Calculated properties

With GGA-PBE, we obtain for cubic Bi4Co3Tm3 (I-43d, cubic) a mean atomic volume of 23 Å³/atom.
Calculations on W2Mo2Se7Te (P3m1) (-1.5% biaxial strain in the (0001) plane) with GFN1-xTB (tight binding) yield a mean atomic volume of 19 Å³/atom.